Simulation summary

SiGe5Sb8 (Pm) by DFT-r2SCAN → ΔEf 0.32 eV/atom
MgZnAsCl (P3m1) by PET-MAD-S 1.6 (machine-learned potential) → ΔEf -0.70 eV/atom
ordered Sn₀.₁₂₅Ge₀.₁₂₅Si₀.₇₅ (P1), ordering with P1 symmetry, 56% of pairs unlike by DFT-PBEsol (remark: doubtful: it includes the strain energy of another functional's geometry) → ΔEf 0.08 eV/atom
zinc metastannate (R32) by DFT (LDA) (remark: doubtful: it includes the strain energy of another functional's geometry) → ΔEf -1.84 eV/atom
TiSnS4, sheet by DFT-PBEsol → ΔEf -0.81 eV/atom
NaCuH₂O₂ (C2) by WC (remark: doubtful: it includes the strain energy of another functional's geometry) → ΔEf -0.87 eV/atom
Al₆PAs₅ (P3m1) by PET-OMat-S (machine-learned potential) → ΔEf -0.50 eV/atom
GeSiCSn (P3m1) by MS2 (remark: doubtful: it includes the strain energy of another functional's geometry) → ΔEf 0.44 eV/atom
Ga₂BAsSb₂ (P3m1) by PET-MAD-S 1.6 (machine-learned potential) → ΔEf -0.03 eV/atom
PbBi2TiO6 (R3) by DFT (LDA) (remark: doubtful: it includes the strain energy of another functional's geometry) → ΔEf -1.95 eV/atom
Hf4WC5 (R-3m) by DFT-PBEsol (remark: doubtful: it includes the strain energy of another functional's geometry) → ΔEf -0.84 eV/atom
ordered Cs₀.₇₅Rb₁.₂₅O (R3m) by DFT-PBEsol → ΔEf -1.02 eV/atom